Simulation summary

Task: estimate the r2SCAN meta-GGA result for LaAl12 (space group I4/mmm).
Answer: abs. cross section per particle volume (small sphere in water, 400–700 nm) 5.1 μm²/μm³ and abs. cross section per particle volume (small sphere in water, 700–1350 nm) 1.3 μm²/μm³

Q: What does r2SCAN meta-GGA give for GaRu3Hf2 (space group P4/mmm)?
A: The abs. cross section per particle volume (small sphere in water, 400–700 nm) is 8.8 μm²/μm³ and the abs. cross section per particle volume (small sphere in water, 700–1350 nm) is 5.7 μm²/μm³.

Task: estimate the r2SCAN meta-GGA result for Rh4La2Ge3P (space group P-4m2).
Answer: abs. cross section per particle volume (small sphere in water, 400–700 nm) 19 μm²/μm³ and abs. cross section per particle volume (small sphere in water, 700–1350 nm) 6.3 μm²/μm³

Q: What does r2SCAN meta-GGA give for C40 VSi2 (space group P6_422)?
A: The abs. cross section per particle volume (small sphere in water, 400–700 nm) is 9.1 μm²/μm³ and the abs. cross section per particle volume (small sphere in water, 700–1350 nm) is 3.0 μm²/μm³.

Task: estimate the r2SCAN meta-GGA result for ZnPd2Ba2 (space group C2/c).
Answer: abs. cross section per particle volume (small sphere in water, 400–700 nm) 23 μm²/μm³ and abs. cross section per particle volume (small sphere in water, 700–1350 nm) 7.3 μm²/μm³

Q: What does r2SCAN meta-GGA give for Pt10SrBa (space group Pmmm)?
A: The abs. cross section per particle volume (small sphere in water, 400–700 nm) is 15 μm²/μm³ and the abs. cross section per particle volume (small sphere in water, 700–1350 nm) is 4.3 μm²/μm³.

Task: estimate the r2SCAN meta-GGA result for PdTeSe2 (space group P2/c).
Answer: abs. cross section per particle volume (small sphere in water, 400–700 nm) 21 μm²/μm³ and abs. cross section per particle volume (small sphere in water, 700–1350 nm) 4.6 μm²/μm³

Task: estimate the r2SCAN meta-GGA result for tetragonal ZnNi.
Answer: abs. cross section per particle volume (small sphere in water, 400–700 nm) 26 μm²/μm³ and abs. cross section per particle volume (small sphere in water, 700–1350 nm) 5.2 μm²/μm³

Task: estimate the r2SCAN meta-GGA result for Al2PtCaSi (space group I4mm).
Answer: abs. cross section per particle volume (small sphere in water, 400–700 nm) 12 μm²/μm³ and abs. cross section per particle volume (small sphere in water, 700–1350 nm) 6.7 μm²/μm³

Task: estimate the r2SCAN meta-GGA result for EuGa4 (space group I4/mmm).
Answer: abs. cross section per particle volume (small sphere in water, 400–700 nm) 10 μm²/μm³ and abs. cross section per particle volume (small sphere in water, 700–1350 nm) 4.4 μm²/μm³

Q: What does r2SCAN meta-GGA give for Zn2Ca3Si3 (space group Cmcm)?
A: The abs. cross section per particle volume (small sphere in water, 400–700 nm) is 14 μm²/μm³ and the abs. cross section per particle volume (small sphere in water, 700–1350 nm) is 6.0 μm²/μm³.

Task: estimate the r2SCAN meta-GGA result for Sc4SbS2 (space group Cmcm).
Answer: abs. cross section per particle volume (small sphere in water, 400–700 nm) 23 μm²/μm³ and abs. cross section per particle volume (small sphere in water, 700–1350 nm) 8.0 μm²/μm³

Q: What does r2SCAN meta-GGA give for PtPd6Ba2Sb (space group C2/m)?
A: The abs. cross section per particle volume (small sphere in water, 400–700 nm) is 17 μm²/μm³ and the abs. cross section per particle volume (small sphere in water, 700–1350 nm) is 6.1 μm²/μm³.

Q: What does r2SCAN meta-GGA give for Sc6GeSb2Te3 (space group C2/m)?
A: The abs. cross section per particle volume (small sphere in water, 400–700 nm) is 13 μm²/μm³ and the abs. cross section per particle volume (small sphere in water, 700–1350 nm) is 5.8 μm²/μm³.

Task: estimate the r2SCAN meta-GGA result for IrMo2Ta3 (space group Cmmm).
Answer: abs. cross section per particle volume (small sphere in water, 400–700 nm) 9.9 μm²/μm³ and abs. cross section per particle volume (small sphere in water, 700–1350 nm) 3.2 μm²/μm³

Q: What does r2SCAN meta-GGA give for OsTc (space group P-6m2)?
A: The abs. cross section per particle volume (small sphere in water, 400–700 nm) is 5.9 μm²/μm³ and the abs. cross section per particle volume (small sphere in water, 700–1350 nm) is 4.3 μm²/μm³.

Q: What does r2SCAN meta-GGA give for Pt2Mg2Sr (space group I4/mmm)?
A: The abs. cross section per particle volume (small sphere in water, 400–700 nm) is 20 μm²/μm³ and the abs. cross section per particle volume (small sphere in water, 700–1350 nm) is 8.0 μm²/μm³.

Q: What does r2SCAN meta-GGA give for ZnAu8Sc2 (space group Immm)?
A: The abs. cross section per particle volume (small sphere in water, 400–700 nm) is 19 μm²/μm³ and the abs. cross section per particle volume (small sphere in water, 700–1350 nm) is 4.9 μm²/μm³.

Task: estimate the r2SCAN meta-GGA result for Ga2Au6Sr (space group C2/m).
Answer: abs. cross section per particle volume (small sphere in water, 400–700 nm) 22 μm²/μm³ and abs. cross section per particle volume (small sphere in water, 700–1350 nm) 4.1 μm²/μm³

Q: What does r2SCAN meta-GGA give for ZrHf2Sc3N6 (space group C2/m)?
A: The abs. cross section per particle volume (small sphere in water, 400–700 nm) is 44 μm²/μm³ and the abs. cross section per particle volume (small sphere in water, 700–1350 nm) is 2.8 μm²/μm³.

Q: What does r2SCAN meta-GGA give for SrPtSn2Si (space group I4mm)?
A: The abs. cross section per particle volume (small sphere in water, 400–700 nm) is 12 μm²/μm³ and the abs. cross section per particle volume (small sphere in water, 700–1350 nm) is 5.8 μm²/μm³.

Q: What does r2SCAN meta-GGA give for InCu2Ca (space group Pnma)?
A: The abs. cross section per particle volume (small sphere in water, 400–700 nm) is 22 μm²/μm³ and the abs. cross section per particle volume (small sphere in water, 700–1350 nm) is 3.8 μm²/μm³.

Task: estimate the r2SCAN meta-GGA result for Ni4ZrSc2Ge4 (space group Immm).
Answer: abs. cross section per particle volume (small sphere in water, 400–700 nm) 14 μm²/μm³ and abs. cross section per particle volume (small sphere in water, 700–1350 nm) 5.0 μm²/μm³

Task: estimate the r2SCAN meta-GGA result for PtRuFeNb (space group Pmmm).
Answer: abs. cross section per particle volume (small sphere in water, 400–700 nm) 7.6 μm²/μm³ and abs. cross section per particle volume (small sphere in water, 700–1350 nm) 2.9 μm²/μm³

Q: What does r2SCAN meta-GGA give for AuNi2Sc3 (space group P4/mmm)?
A: The abs. cross section per particle volume (small sphere in water, 400–700 nm) is 22 μm²/μm³ and the abs. cross section per particle volume (small sphere in water, 700–1350 nm) is 9.5 μm²/μm³.

Q: What does r2SCAN meta-GGA give for La5AuSn2 (space group Pbam)?
A: The abs. cross section per particle volume (small sphere in water, 400–700 nm) is 21 μm²/μm³ and the abs. cross section per particle volume (small sphere in water, 700–1350 nm) is 6.0 μm²/μm³.

Q: What does r2SCAN meta-GGA give for Al2Ag2Ba (space group P4/nmm)?
A: The abs. cross section per particle volume (small sphere in water, 400–700 nm) is 29 μm²/μm³ and the abs. cross section per particle volume (small sphere in water, 700–1350 nm) is 4.7 μm²/μm³.

Q: What does r2SCAN meta-GGA give for Pt5CaAs (space group R-3)?
A: The abs. cross section per particle volume (small sphere in water, 400–700 nm) is 14 μm²/μm³ and the abs. cross section per particle volume (small sphere in water, 700–1350 nm) is 4.0 μm²/μm³.

Q: What does r2SCAN meta-GGA give for Ta3P (space group P42/n)?
A: The abs. cross section per particle volume (small sphere in water, 400–700 nm) is 12 μm²/μm³ and the abs. cross section per particle volume (small sphere in water, 700–1350 nm) is 4.3 μm²/μm³.

Task: estimate the r2SCAN meta-GGA result for CrW4Nb (space group P4/mmm).
Answer: abs. cross section per particle volume (small sphere in water, 400–700 nm) 11 μm²/μm³ and abs. cross section per particle volume (small sphere in water, 700–1350 nm) 3.8 μm²/μm³

Q: What does r2SCAN meta-GGA give for Zn5Co2La (space group Immm)?
A: The abs. cross section per particle volume (small sphere in water, 400–700 nm) is 17 μm²/μm³ and the abs. cross section per particle volume (small sphere in water, 700–1350 nm) is 3.7 μm²/μm³.

Task: estimate the r2SCAN meta-GGA result for Pt3Li2B (space group P4_332).
Answer: abs. cross section per particle volume (small sphere in water, 400–700 nm) 19 μm²/μm³ and abs. cross section per particle volume (small sphere in water, 700–1350 nm) 4.6 μm²/μm³